Computed values

C-type yttrium oxide, O<sub>i</sub>, charge +2, atom: Y with 7 O at 2.15 to 2.72 Å, 2.5 Å from the defect
functional: r²SCAN ΔSCF
remark: such values missed their lab check, which had only other elements
Y 3d XPS chemical shift vs. the equivalent site in the defect-free crystal: 0.78 eV
Y 3d binding energy minus its site-averaged value in the defect-free lattice: 0.86 eV
initial-state component of the yttrium 3d XPS chemical shift, referenced to the same crystallographic site in the defect-free host: 0.81 eV
screening contribution to the Y 3d binding-energy shift with respect to the corresponding site in the pristine crystal: -0.03 eV